crystal, symmetry, method, lattice parameter a [Å], unit-cell edge length b [Å], cell length c [Å]
Sn3Ge4Si3, P1, r²SCAN, 4.157, 5.868, 10.92